Computed values

Within HSE06, neutral v(Zr) (site 1 of 2) in InZr4C2S [P-6m2] (periodic cell with 32 atoms) is found to have a density of states within about 0.4 eV of the Fermi energy of 0.246 states/eV per atom. Neutral Zn(Al) (13-fold site) in Al6Zn2Fe [P-62m] (periodic cell with 27 atoms) was studied in HSE06, where its density of states within about 0.4 eV of the Fermi energy equals 0.318 states/eV per atom. Au(Pt) in SnPtTi6 [Pm-3] (substitution level 1/4) was studied in HSE06, where its density of states within about 0.4 eV of the Fermi energy equals 0.628 states/eV per atom. Within r²SCAN, Hf(Ga) in GaCo2Fe [Fm-3m] (substitution level 1/8) is found to have a density of states within about 0.4 eV of the Fermi energy of 0.427 states/eV per atom, a spin polarization ratio near the Fermi energy of -13.02 %, a total spin moment per cell of 41.56 μB and a highest spin moment of any atom of 3.022 μB. skutterudite Ru4LaAs12 was studied in HSE12, where its density of states within about 0.4 eV of the Fermi energy equals 0.230 states/eV per atom. Within PBEsol, Nb4TaSe4 [I4/m] is found to have a density of states within about 0.4 eV of the Fermi energy of 0.525 states/eV per atom and a mixing energy relative to Nb5Se4 and Ta5Se4 in the I4/m structure of -19.55 meV/atom. Within SCAN+rVV10, A15 SnV3 [Pm-3n] is found to have a density of states within about 0.4 eV of the Fermi energy of 1.243 states/eV per atom. Ti(Ga) in L12 GaFe3 [Pm-3m] (Ti doping level: 25%) was studied in LDA, where its density of states within about 0.4 eV of the Fermi energy equals 1.039 states/eV per atom, its spin polarization ratio near the Fermi energy equals -22.76 %, its total spin moment per cell equals 23.26 μB and its highest spin moment of any atom equals 1.986 μB. Neutral v(Rh) (14-fold site) in Rh2Ta [P6_3/mmc] (periodic cell with 36 atoms) was studied in r²SCAN, where its density of states within about 0.4 eV of the Fermi energy equals 0.637 states/eV per atom. Sn substituting for Si in LaMo2Si2C [P4/mmm] (1 in 8) was studied in LDA (VWN), where its density of states within about 0.4 eV of the Fermi energy equals 0.550 states/eV per atom. Al4Ti2C5 [R-3m] was studied in SCAN, where its density of states within about 0.4 eV of the Fermi energy equals 0.171 states/eV per atom. Within r2SCAN+SOC, Hf(Ta) (10-fold site) in Ni3Ta2 [P4/nmm] (substitution level 1/16) is found to have a density of states within about 0.4 eV of the Fermi energy of 0.457 states/eV per atom.